Computed values

- SiI2CH3 adsorbed on the Cu (111) facet: rev-vdW-DF2 (remark: some starts fell apart, so it may be short-lived) shortest bond from adsorbate I to surface Cu 2.77 Å, longest C-H bond length within the adsorbate 1.11 Å, C-Si bond length within the adsorbate 1.90 Å, Si-I bond length within the adsorbate 2.74 Å